DFT results

MACE-MPA-0 (machine-learned potential) run on AgAl5 (P1) finished: formation energy = 0.03 eV/atom
GGA-PBEsol run on ordered Ba2Sb0.5As0.5 (P4/mmm, no. 123) finished: formation energy = -0.89 eV/atom
r²SCAN run on WZrTi2N4 (Pmm2, no. 25) finished: formation energy = -1.44 eV/atom
SG4 run on Pb3MgSnTe5 (R3m) finished: formation energy = -0.42 eV/atom
r²SCAN run on Tl4InBr3I2 (C2/m, no. 12) finished: formation energy = -0.92 eV/atom
AM05 run on LaPd4Zn2 (I4/mmm, no. 139) (remark: doubtful: it includes the strain energy of another functional's geometry) finished: formation energy = -0.62 eV/atom
r²SCAN run on AlIn3Ge2S2 (C2) finished: formation energy = -0.40 eV/atom
RPA@r²SCAN run on CaAs2O6 (P-31m, no. 162) finished: formation energy = -2.06 eV/atom
HSE06 run on Zr2CuZn (P4/mmm, no. 123) finished: formation energy = -0.17 eV/atom
BEEF-vdW run on Rb2ZnCl4 (I4/mmm, no. 139) finished: formation energy = -1.75 eV/atom
SevenNet-0 (machine-learned potential) run on AlIn3O6 (R3) finished: formation energy = -1.91 eV/atom
SCAN+rVV10 run on Pb2Si3Ge5 (R3m) (remark: doubtful: it includes the strain energy of another functional's geometry) finished: formation energy = 0.19 eV/atom